Simulation summary

YRhZn (space group Cmcm) / DFT-r2SCAN / worst-axis ρ0λ 23.5 ×10⁻¹⁶ Ω m²
MoMgSc₂ (space group Pmmm, #47) / DFT-r2SCAN / worst-axis ρ0λ 14.0 ×10⁻¹⁶ Ω m²
TiVGa2 (space group P4/mmm) / DFT-r2SCAN / worst-axis ρ0λ 17.6 ×10⁻¹⁶ Ω m²
RhBa₂As (space group Amm2, #38) / r2SCAN+rVV10 / worst-axis ρ0λ 212 ×10⁻¹⁶ Ω m²